Simulation summary

1. c-boron monophosphide, titanium at the boron position: DD-RSH-CAM distance from the Ti atom to its nearest neighbour, P (charge -1) 2.24 Å, displacement of the Ti atom from the lattice site (charge -1) 1.48 Å
2. adsorbed CHCHCCO on Rh(100): r2SCAN+rVV10//rev-vdW-DF2 (remark: the same calculation in rev-vdW-DF2 missed its lab check) formation energy (against CH4(g), H2O(g) and H2(g)) 4.57 eV
3. amorphous Si3N4 with 4.3 NH2 and 4.3 NH per nm², etch step (*N)SiF3 + HF(g) → *NH + SiF4(g) (HF breaking the last Si-N back bond; once the site has reacted with 2 HF), at the Si that starts bonded to F at 1.57, F at 1.58, F at 1.59 and N at 1.68 Å, whose 1.68 Å bond breaks, 1.16 nm² cell: HSE06-D3(BJ)//r2SCAN+rVV10 (remark: r2SCAN+rVV10 missed its lab check on barriers; a higher saddle may lie on the way; its edge-sharing tetrahedra may be unusually reactive; one patch of a glass that a learned potential made; one site of one small amorphous model; the reference surface relaxed to a lower form; the surface is metastable, as it has a lower form) activation barrier (from the adsorbed state) 1.73 eV, transition-state energy (relative to the separated reactants) 0.96 eV, reverse barrier (from the adsorbed products) 2.02 eV
4. a-InGaO (In:Ga = 1:2), O atom (bonded to 1 In and 2 Ga; 3.29 Å from the defect) at an O vacancy (charge +2; the missing O was bonded to 3 Ga; nearest metals Ga at 2.1 Å, Ga at 2.4 Å, Ga at 2.5 Å, In at 3.2 Å and Ga at 3.3 Å): r²SCAN (remark: not checked against measurements; a learned potential made the glass; without the cell's charged background, about 0.2 eV higher per unit of positive charge; with the core hole its sign may differ) initial-state O 1s binding-energy shift (relative to its element's mean in the defect-free film) 0.36 eV, initial-state O 1s binding-energy shift (relative to the same atom without the defect) -0.06 eV
5. one adsorbed Pt atom on the bare (110) surface of InAs: rev-vdW-DF2 (remark: the same calculation in r2SCAN+rVV10 missed its lab check on barriers; the adatom is metastable, as it's lower once it enters or rearranges the surface; it may sink or react before it hops; probably depends on the cell's size) hopping diffusion barrier in the easiest direction 0.392 eV
6. rutile titanium(IV) oxide (No. 136), technetium at the titanium position, spin magnetic moments of 1 and 2 μB in charge states +2 and +1, respectively: DD-r2SCAN (remark: depends on the cell's size; from an extrapolated curve; such barriers missed their lab check, and real ones can be far lower) classical capture barrier from the configuration-coordinate curves (electron capture at charge +2) 0.47 eV
7. Si₂Cl₆* dissociation into SiCl₂SiCl₃* and Cl* on the Si-terminated (112) surface of tetragonal MoSi₂ with 4.8 preadsorbed I atoms per nm², periodic surface cell of 1.24 square nanometres: optB88-vdW//rev-vdW-DF2 (remark: the same calculation in rev-vdW-DF2 missed its lab check on clean surfaces' barriers; the barrier may be too high, as the path starts above the reactants' lowest state; the surface itself rearranges; the layer rearranges into a higher form than its reference, and a lower one may exist) activation barrier from the adsorbed reactant 1.93 eV, energy of the transition state relative to the gas-phase reactant 1.38 eV
8. Mo(110)/w-Ga₀.₆₇Sc₀.₃₃N(0001)/Mo(110) capacitor in short circuit, 8 cation planes, ordered alloy with the minority cation along zigzag chains, strained bcc Mo electrodes (film lattice), single ferroelectric domain: RPBE on r2SCAN+rVV10 geometries (remark: not checked against measurements; the electrode is strained by up to 5.2%; an interface reacted) out-of-plane electric field in the film (negative if it opposes the polarization) 0.6 MV/cm
9. HfZrO4 (Pc), Ta on Hf's site next to Y on Zr's site, polar orthorhombic phase, Hf and Zr in alternate (001) planes, charge -1, spin 1/2, about C1 symmetry, nucleus: O with 1 Ta at 2.14 Å, 2 Zr at 2.14 to 2.28 Å and 1 Hf at 2.22 Å, 2.14 Å from the atom with the most spin: DD-PBE0 on HSE06 geometries isotropic ¹⁷O hyperfine coupling a 1.29 MHz, axial ¹⁷O hyperfine coupling b (A∥ = a + 2b) -3.34 MHz, quadrupole coupling eQVzz/h of ¹⁷O 0.91 MHz, net spin on the atom (in its Voronoi cell) 0.039 electrons
10. gas-phase reaction Co(Me-amd)2 → CoH(Me-amd) + CH3NC(CH3)NCH2, Me-amd: N,N'-dimethylacetamidinate: ωB97M-V (remark: this method missed its lab check on main-group barriers; the saddle lies below the separated products; a ground state's spin is unsure; a bond opens before this saddle, over an unknown barrier) activation entropy at 298 K and 1 bar (one step) -5 J/(mol K)
11. Si(111), with one H on each top Si atom, etch step (*Si)GeF3 → *SiF + GeF2(g) (GeF2 leaving), 1.15 nm² cell: HSE06-D3(BJ)//r2SCAN+rVV10 (remark: r2SCAN+rVV10 missed its lab check on barriers) activation barrier 1.29 eV
12. cubic TiRu (No. 221), Si dissolved, chemical potentials bounded by the elemental phases or spontaneous vacancy formation, competing compounds not considered: optB86b-vdW on r2SCAN geometries (remark: the same calculation in r2SCAN missed its lab check; this route is in doubt) equilibrium activation energy of diffusion by Ru vacancies, from its most stable site (Ru-rich) 8.96 eV, equilibrium activation energy of diffusion by Ti vacancies, from its most stable site (Ru-rich) 4.60 eV, equilibrium activation energy of diffusion by Ru vacancies, from its most stable site (Ti-rich) 4.86 eV, equilibrium activation energy of diffusion by Ti vacancies, from its most stable site (Ti-rich) 6.62 eV
13. tetragonal hafnium(IV) silicate (No. 141), complex of titanium at the hafnium position and fluorine at the oxygen position, lowest formation energy configuration for each q: DD-r2SCAN (remark: not checked against measurements) relaxation volume (charge +1, Fermi level at the valence band top) -5.8 Å³, relaxation volume (charge +1, Fermi level at the conduction band bottom) -1.9 Å³, slope of the formation energy with tensile biaxial strain in the (001) plane (charge +1, Fermi level at the valence band top) 161 meV/%, slope of the formation energy with tensile strain under uniaxial stress along [100] (charge +1, Fermi level at the valence band top, minimum over orientations) 45 meV/%, slope of the formation energy with tensile strain under uniaxial stress along [100] (charge +1, Fermi level at the valence band top, maximum over orientations) 108 meV/%
14. Al8Mo3 (C2/m), added Mo atom, having taken the site of one Al, which it pushed off, cell with β = 101°: PBEsol + defect scattering theory (remark: not checked against measurements; only the initial slope, as a whole at.% may add far less; may not be converged with the cell's size; less reliable, as a host atom has left its site) residual resistivity in the dilute limit (averaged over directions) 10900 μΩ cm per at.%
15. aqueous cleavage of the Ge-O bond of GeH2(GeH3)-OH (a cluster model of germanium) by OH⁻, explicit solvation by 3 further H2O, 1 mol dm⁻³ etchant, by an associative mechanism: PBE0-D3(BJ)/SMD//B3LYP-D4 (remark: this method missed its lab check; the change with temperature is unreliable) log10 of the Eyring rate per bond in s⁻¹ (80 °C, 1 mol/L of etchant) 5.0
16. gaseous TiCl3(NHtBu), name: (tert-butylamido)trichlorotitanium: binary-encounter-Bethe (BEB) theory on G0W0 levels//ωB97X-D3(BJ) (remark: not checked against measurements) electron-impact ionization rate coefficient (Maxwellian electrons, kT = 2 eV) 4.7e-16 m³/s, electron-impact ionization rate coefficient (Maxwellian electrons, kT = 3 eV) 4.6e-15 m³/s, electron-impact ionization rate coefficient (Maxwellian electrons, kT = 5 eV) 3.4e-14 m³/s, electron-impact ionization rate coefficient (Maxwellian electrons, kT = 10 eV) 1.9e-13 m³/s
17. magnesium monoxide, palladium at the magnesium position, charge -1, spin 1/2, about D4h symmetry, nucleus: Mg with 6 O at 1.99 to 2.12 Å, 4.23 Å from the atom with the most spin, mean of 4 alike: r2SCAN on HSE06 geometries quadrupole coupling eQVzz/h of ²⁵Mg -5.52 MHz, net spin on the atom (in its Voronoi cell) 0.005 electrons
18. bare W(110), C atom (in CH3N; bonded to 3 H and N) of the adsorbed product of the step NMe2* → NMe* + CH3* (earlier: NMe2 is adsorbed alone), coverage 0.88 per nm²: r2SCAN+rVV10 (remark: the product may have lower forms) bond length C-H 1.09 Å, bond length C-N 1.47 Å, height above the adsorbate-free surface's top heavy atom 2.8 Å
19. Al substituting for Si at the coherent interface of C54 TiSi2(001) with O-terminated α-quartz SiO2(0001), one solute atom per 0.59 nm², matched at 1:1 surface cells, rotated by 0.1°, SiO2 strained by -2.9% and -3.4%, with a the shortest axis and c the longest: GGA-PBEsol (remark: not checked against measurements; an idealized interface, with no sites tried inside the SiO2; the solute relaxes over 1 Å off that site) segregation energy from a substitutional site in bulk TiSi2 (negative if bound) (most stable site) -1.70 eV
20. PbTiO₃ with the perovskite structure, (111) film, ε_biax = +2%, Cm, pseudocubic axes ordered a ≤ b ≤ c, single domain, T = 0 K, constant strain: GGA-PBEsol (remark: the same calculation in r2SCAN+rVV10 missed its lab check; the cell is polar, so this may be a frozen ferroelectric's response; r2SCAN+rVV10 missed a lab check of how strain shifts anatase's soft mode) polarization induced by 1 MV/cm (normal to the film, in the softer sense) 13.34 μC/cm², energy density stored at 1 MV/cm (normal to the film, in the softer sense) 6.81 J/cm³
21. the reaction CH3CHCHNCH3* → CH3CCHNCH3* + H* on Al/Cu-terminated θ-CuAl2(101): harmonic transition-state theory on r2SCAN+rVV10//rev-vdW-DF2 (remark: the same calculation in rev-vdW-DF2 missed its lab check on barriers) log10 of the forward rate constant in s⁻¹ (200 °C) 5.1, log10 of the forward rate constant in s⁻¹ (300 °C) 6.5, log10 of the forward rate constant in s⁻¹ (400 °C) 7.4
22. orthorhombic titanium disilicide (No. 63), vacancy-assisted iridium migration, on the Si site, paired with a V_Si, axes a < c < b, rich limits from the pure elements or spontaneous vacancy formation, competing phases ignored: PBEsol on r2SCAN geometries (remark: the same calculation in r2SCAN missed its lab check; diffusion in real samples may be far faster) activation energy of diffusion with equilibrium vacancies (Ti-rich) 1.52 eV, activation energy of diffusion with equilibrium vacancies (Si-rich) 2.53 eV
23. In ad-cluster of 5 atoms on Ag(111), unreacted with the surface: r2SCAN+rVV10 (remark: this method missed its lab check; a larger cell may hold a lower, longer shape) energy of the heaped or upright form less the flat-lying form 0.61 eV
24. *CH₃O → *HCHO + *H on the Al/Ru-terminated RuAl(110) facet: harmonic transition-state theory on optB88-vdW//rev-vdW-DF2 (remark: the same calculation in rev-vdW-DF2 missed its lab check on barriers) log10 of the forward rate constant in s⁻¹ (200 °C) 5.7, log10 of the forward rate constant in s⁻¹ (300 °C) 6.8, log10 of the forward rate constant in s⁻¹ (400 °C) 7.7, log10 of the backward rate constant in s⁻¹ (300 °C, per site at unit coverages) 6.2
25. clean wurtzite ZnO(101̄0), C atom (in C4H12NSi; bonded to 2 H, N and C; one of 2 alike) of the adsorbed product of the step SiH2(NEt2)2 → SiH2(NEt2)* + NEt2*, surface concentration Γ = 0.75 nm⁻²: r2SCAN ΔSCF on r2SCAN+rVV10 geometries (remark: not checked against measurements; the product may have lower forms) core-level C 1s binding-energy shift (relative to C bonded to 2 H, N and C in gaseous SiH2(NEt2)2) 0.21 eV, initial-state part of the C 1s shift (relative to C bonded to 2 H, N and C in gaseous SiH2(NEt2)2) 1.47 eV, final-state (screening) part of the C 1s shift (relative to C bonded to 2 H, N and C in gaseous SiH2(NEt2)2) -1.26 eV
26. cubic Al₃InAs₄ (No. 215), zirconium at the aluminum position, ordered phase of the alloy: HSE (remark: a further charge may be stable; this method missed its lab check) highest stable charge 1 e, lowest stable charge 0.00 e
27. vacancy-compensated Y-doped Pca2₁ HfO₂, Y on 6.25% of cation sites and vacancies on 1.56% of O sites, ε = +2% (biaxial), (001) film, Hf₃₀Y₂O₆₃ SQS supercell, uniform P reversal, oxygen moving across the cation planes via a Pbcm structure: r2SCAN+rVV10 (remark: this method missed its lab check; real films switch at far lower fields) intrinsic coercive field from the path's steepest slope (forward) 17.6 MV/cm, intrinsic coercive field from the path's steepest slope (backward) 17.1 MV/cm
28. alpha-aluminum(III) oxide, nickel at the aluminum position, charge -1, spin 1, about C3 symmetry, nucleus: Al with 6 O at 1.86 to 1.98 Å, 3.49 Å from the atom with the most spin, mean of 3 alike: DD-PBE0 on HSE06 geometries (remark: the isotropic part lacks core polarization) isotropic ²⁷Al hyperfine coupling a 0.18 MHz, axial ²⁷Al hyperfine coupling b (A∥ = a + 2b) 0.47 MHz
29. ClF3 adsorbed on bare GaAs(110), coverage 0.74 per nm², reacted: split into Cl (on As), F (on As) and 2 × F (on Ga), 3 Cl-F bonds opened: rev-vdW-DF2//r2SCAN+rVV10 (remark: the same calculation in r2SCAN+rVV10 missed its lab check) reactive adsorption energy from the gas (negative if exothermic) -8.04 eV
30. gas-phase insertion reaction of SiF₂ with VOCl₃ giving VO(SiClF₂)Cl₂: ωB97M-V//ωB97X-D3(BJ) Eckart tunneling factor at the highest transition state (100 °C) 1, Eckart tunneling factor at the highest transition state (200 °C) 1, Eckart tunneling factor at the highest transition state (300 °C) 1, Eckart tunneling factor at the highest transition state (400 °C) 1
31. a-GaZnO (Ga:Zn = 1:1), O atom (bonded to 3 Ga; to 2 Ga and 1 Zn without the defect; 1.54 Å from the defect) at an O vacancy (charge +2; the missing O was bonded to 2 Ga and 1 Zn; nearest metals Ga at 1.7 Å, Ga at 2.0 Å, Zn at 2.3 Å, Ga at 2.6 Å and Ga at 2.7 Å): r²SCAN (remark: such values missed their lab check; a learned potential made the glass) quadrupole coupling C_Q of ¹⁷O 5.27 MHz, field-gradient asymmetry η 0.06
32. bare GaN(10-10), Si atom (bonded to 3 Cl and Si, and to N of the surface) of intact adsorbed Si2Cl6, coverage 1.01 per nm²: HSE06 ΔSCF on r2SCAN+rVV10 geometries (remark: its lab check passed, but had no case like this; partly dissociated, with a bond stretched by over 18%; at best metastable, as a reacted form is lower) core-level Si 2p3/2 binding energy (from the vacuum level of the adsorbate-free surface, calibrated to one measured line) 107.86 eV